HoAuPb (F-43m, #216) / LDA / density of electronic states g(E) within roughly 0.2 eV on either side of the Fermi level 6.122 states/eV per atom / Fermi velocity averaged over the Fermi surface 0.278 10⁵ m/s / electron spin polarization in an energy window around EF -97.57 % / maximum site-projected spin moment 3.791 μB
W2IrRh (I4/mmm), (100) surface, 7.7 Å film / rMS-RPBEl / density of electronic states g(E) within roughly 0.2 eV on either side of the Fermi level 0.933 states/eV per atom
Ca3Ag2 (P4/mbm, #127) / HSE12s+SOC / density of electronic states g(E) within roughly 0.2 eV on either side of the Fermi level 0.670 states/eV per atom
LaYAgAl (P4mm), (110) surface, 5.0 Å film / LDA / density of electronic states g(E) within roughly 0.2 eV on either side of the Fermi level 1.293 states/eV per atom
Nb2MoCo (Fm-3m), (110) surface, 8.8 Å film / PBEsol / density of electronic states g(E) within roughly 0.2 eV on either side of the Fermi level 0.935 states/eV per atom / electron spin polarization in an energy window around EF 8.83 % / maximum site-projected spin moment 0.981 μB
CrMn2C (Cmcm, #63), (110) surface, 5.1 Å thick / r2SCAN (remark: doubtful) / density of electronic states g(E) within roughly 0.2 eV on either side of the Fermi level 0.394 states/eV per atom / electron spin polarization in an energy window around EF 61.09 % / maximum site-projected spin moment 3.797 μB
Y2PtTe, (11-20) slab, approximately 10 Å thick, indexed in the ordered unit cell, with Ir on the outermost Pt sites / LDA / density of electronic states g(E) within roughly 0.2 eV on either side of the Fermi level 0.619 states/eV per atom
rutile-type MoO2, (110) surface, 6.9 Å thick / PBEsol / density of electronic states g(E) within roughly 0.2 eV on either side of the Fermi level 0.450 states/eV per atom
La3Ta2N6, (101) slab, thickness ≈ 12 Å, Cr substituted for the outermost Ta / HSE06 / density of electronic states g(E) within roughly 0.2 eV on either side of the Fermi level 0.109 states/eV per atom / electron spin polarization in an energy window around EF 70.48 % / maximum site-projected spin moment 2.038 μB
Ti3RhPt2 (P4/mmm, #123), (110) surface, 8.0 Å thick / HISS / density of electronic states g(E) within roughly 0.2 eV on either side of the Fermi level 0.682 states/eV per atom
IrCo5Ni (I4mm, #107), (100) surface, 6.3 Å thick / r2SCAN / density of electronic states g(E) within roughly 0.2 eV on either side of the Fermi level 0.931 states/eV per atom / electron spin polarization in an energy window around EF -54.64 % / maximum site-projected spin moment 2.124 μB
Mg2TaPt3 (P4/mmm, #123) / r2SCAN / density of electronic states g(E) within roughly 0.2 eV on either side of the Fermi level 0.398 states/eV per atom
RhPd5 (Cmmm) / SG4 / density of electronic states g(E) within roughly 0.2 eV on either side of the Fermi level 2.097 states/eV per atom
UOS (P4/nmm, #129), (100) surface, 3.7 Å thick / r2SCAN+SOC (remark: doubtful) / density of electronic states g(E) within roughly 0.2 eV on either side of the Fermi level 0.508 states/eV per atom
Rh4CuAl5 (P4/mmm, #123), (110) surface, 8.4 Å thick / PBEsol / density of electronic states g(E) within roughly 0.2 eV on either side of the Fermi level 0.437 states/eV per atom
MnIr2Al4, (0001) film, about 13 Å thick (on the ordered crystal's own axes) / PBEsol / density of electronic states g(E) within roughly 0.2 eV on either side of the Fermi level 0.493 states/eV per atom / electron spin polarization in an energy window around EF -43.51 % / maximum site-projected spin moment 3.034 μB
SrMg4 (I4/m, #87) / vdW-DF3-opt2 / density of electronic states g(E) within roughly 0.2 eV on either side of the Fermi level 0.504 states/eV per atom
TaNi3, (0001) slab, thickness ≈ 13 Å, Cu substituted for the outermost Ni / r2SCAN / density of electronic states g(E) within roughly 0.2 eV on either side of the Fermi level 0.944 states/eV per atom
BaMn2Ge2 (I4/mmm), (101) surface, 7.7 Å film / HSE06 / density of electronic states g(E) within roughly 0.2 eV on either side of the Fermi level 0.321 states/eV per atom / electron spin polarization in an energy window around EF 37.57 % / maximum site-projected spin moment 3.627 μB
Nb2WTiC4 (R3m, #160) / BEEF-vdW / density of electronic states g(E) within roughly 0.2 eV on either side of the Fermi level 0.363 states/eV per atom
VRh (Cmmm, #65), (100) surface, 11.5 Å thick / HISS / density of electronic states g(E) within roughly 0.2 eV on either side of the Fermi level 0.512 states/eV per atom
Pt5Cu (C2/m, #12), (110) surface, 5.3 Å thick / PBEsol / density of electronic states g(E) within roughly 0.2 eV on either side of the Fermi level 1.544 states/eV per atom
LaRh2B2N (I4/mmm, #139), (100) surface, 3.9 Å thick / PBEsol (remark: doubtful) / density of electronic states g(E) within roughly 0.2 eV on either side of the Fermi level 0.300 states/eV per atom
V4Rh (C2/m, #12), (001) surface, 13.1 Å thick / PBEsol / density of electronic states g(E) within roughly 0.2 eV on either side of the Fermi level 1.093 states/eV per atom